CoAu$_{2}$CuSn$_{2}$ [Immm, no. 71] (uniaxially strained by -0.75% along [100]) was studied in PET-OMat-S (machine-learned potential) (remark: not the ground state; without LO-TO splitting), where its ω$_{max}$(Γ) equals 186 1/cm.

Within DFT (r2SCAN), CsCl-type PdIn (uniaxially strained by +1.5% along [111]) (remark: without LO-TO splitting) is found to have an ω$_{max}$(Γ) of 143 1/cm.